B3LYP-D4/C-PCM with 12 explicit outer waters gives the [Au(NH₃)(OH)(H₂O)₂]2+ cation in aqueous media (square-planar geometry, singlet state) an average Au–N(NH₃) bond distance of 2.015 Å, an average gold–hydroxide bond distance of 1.967 Å, a mean bond length ⟨Au–O_w⟩ of 2.040 Å, a number of hydrogen bonds accepted from the solute by outer-shell water molecules of 7 and a H-bond count with outer waters (solute as acceptor) of 1.
B3LYP-D4/C-PCM with 12 explicit outer waters gives aqueous-phase [Au(NH₃)₃(H₂O)]3+ (square-planar geometry, singlet state) an average Au–N(NH₃) bond distance of 2.042 Å, a mean bond length ⟨Au–O_w⟩ of 2.031 Å, a number of hydrogen bonds accepted from the solute by outer-shell water molecules of 10 and a H-bond count with outer waters (solute as acceptor) of 0.00.